YAgPb (P-62m), cell and coordinates from the r²SCAN meta-GGA
functional: r2SCAN+SOC
ρλ along the a axis at constant λ: 156 ×10⁻¹⁶ Ω m²
ρ₀λ product along c (constant mean free path approximation): 72.3 ×10⁻¹⁶ Ω m²
product of bulk resistivity and electron mean free path ρ0λ (constant λ, conductivity averaged over directions): 112 ×10⁻¹⁶ Ω m²

TiPtSi (Pnma), relaxed using the r2SCAN functional, b the shortest axis and c the longest
functional: GGA-PBEsol
ρλ along the a axis at constant λ: 109 ×10⁻¹⁶ Ω m²
b-axis ρ₀λ figure of merit in the constant-mean-free-path approximation: 67.1 ×10⁻¹⁶ Ω m²
ρ₀λ product along c (constant mean free path approximation): 80.4 ×10⁻¹⁶ Ω m²
product of bulk resistivity and electron mean free path ρ0λ (constant λ, conductivity averaged over directions): 82.2 ×10⁻¹⁶ Ω m²

Heusler Cu2TiIn (Fm-3m), r2SCAN structure
functional: GGA-PBEsol
resistivity–mean free path product, constant-λ approximation: 12.4 ×10⁻¹⁶ Ω m²

YRh3Si2 (Imma), r2SCAN structure, axes c < a < b
functional: HSE
ρλ along the a axis at constant λ: 23.8 ×10⁻¹⁶ Ω m²
b-axis ρ₀λ figure of merit in the constant-mean-free-path approximation: 70.8 ×10⁻¹⁶ Ω m²
ρ₀λ product along c (constant mean free path approximation): 76.3 ×10⁻¹⁶ Ω m²
product of bulk resistivity and electron mean free path ρ0λ (constant λ, conductivity averaged over directions): 43.3 ×10⁻¹⁶ Ω m²

D022 NbPd3 (I4/mmm), r2SCAN structure
functional: LAK
ρλ along the a axis at constant λ: 11.3 ×10⁻¹⁶ Ω m²
ρ₀λ product along c (constant mean free path approximation): 20.6 ×10⁻¹⁶ Ω m²
product of bulk resistivity and electron mean free path ρ0λ (constant λ, conductivity averaged over directions): 13.3 ×10⁻¹⁶ Ω m²

LuAgSn (P63mc), cell and coordinates from the r²SCAN meta-GGA
functional: LAK
ρλ along the a axis at constant λ: 49.2 ×10⁻¹⁶ Ω m²
ρ₀λ product along c (constant mean free path approximation): 109 ×10⁻¹⁶ Ω m²
product of bulk resistivity and electron mean free path ρ0λ (constant λ, conductivity averaged over directions): 60.1 ×10⁻¹⁶ Ω m²

rock-salt LaBi, cell and coordinates from the r²SCAN meta-GGA
functional: HSE
remark: without dispersion, so weakly bound layers or chains may lie too far apart; its Fermi surface is small, so slight doping could change this greatly
resistivity–mean free path product, constant-λ approximation: 166 ×10⁻¹⁶ Ω m²

D022 Al3Ti (I4/mmm), cell and coordinates from the r²SCAN meta-GGA
functional: HSE
ρλ along the a axis at constant λ: 14.1 ×10⁻¹⁶ Ω m²
ρ₀λ product along c (constant mean free path approximation): 15.2 ×10⁻¹⁶ Ω m²
product of bulk resistivity and electron mean free path ρ0λ (constant λ, conductivity averaged over directions): 14.4 ×10⁻¹⁶ Ω m²